- rock-salt CaSe [Fm-3m], Cu substituting for Ca, 1 in 16: SevenNet-l3i5 (machine-learned potential) energy of substitution 4.50 eV
- ordered Sn0.2Ge0.2Si0.6 [#8], Sn-site Bi (next to 4 Si), 1 in 6: DFT-PBEsol energy of substitution 1.09 eV
- anatase-type tin(IV) oxide, Sn-site Pd, 1 in 10: DFT-PBEsol (remark: doubtful: it includes the strain energy of another functional's geometry) energy of substitution 4.78 eV
- ordered Sc0.5In0.5N [#166], In-site Pb, under -2% of biaxial strain in the (0001) plane ({111} on the underlying cubic axes), 1 in 7: DFT-PBE (remark: doubtful: it includes the strain energy of another functional's geometry) energy of substitution 2.72 eV
- Y3ScO6 [R3], La substituting for Y (site 3 of 3), 1 in 9: MACE-MPA-0 (machine-learned potential) energy of substitution 0.23 eV
- Mo3Al8 [C2/m], In substituting for Al (site 1 of 4), 1 in 24: DFT-PBEsol energy of substitution 1.12 eV
- CdO [P42/mnm], F substituting for O, 1 in 16: PBEsol+D3 (remark: doubtful: it includes the strain energy of another functional's geometry) energy of substitution -1.26 eV
- AlB2-type HfB2 [P6/mmm], Sc substituting for Hf, 1 in 8: DFT-PBEsol energy of substitution 0.18 eV
- GaAl2BP4 [#25], B-site Ge, 1 in 4: rSCAN (remark: doubtful: it includes the strain energy of another functional's geometry) energy of substitution -0.28 eV
- Mg2AsI [#156], Mg-site Au (3-fold site), under -0.75% of biaxial strain in the (0001) plane (on the ordered crystal's own axes), 1 in 18: DFT-PBEsol energy of substitution 1.61 eV
- ZrTi2N3 [#164], Zr-site Hf, 1 in 4: PW91 (remark: doubtful: it includes the strain energy of another functional's geometry) energy of substitution 0.02 eV
- Fe7Co [Im-3m], Ru substituting for Co, 1 in 4: TPSS (remark: doubtful: it includes the strain energy of another functional's geometry) energy of substitution 0.64 eV
- NbW2Mo2C5 [#156], W-site Mn (site 2 of 2), 1 in 8: DFT-r2SCAN energy of substitution 1.38 eV
- PbSnSe2 [#166], Pb-site Bi, 1 in 7: DFT-r2SCAN (remark: doubtful: it includes the strain energy of another functional's geometry) energy of substitution 1.27 eV
- ordered Cd0.5Hg0.5S [#160], S-site As (next to 1 Cd and 3 Hg), 1 in 14: PET-OMat-S (machine-learned potential) energy of substitution 1.29 eV
- TiPtSe4 [#164], Se-site As (next to 3 Ti), 1 in 16: PBE+D3(BJ) energy of substitution 1.23 eV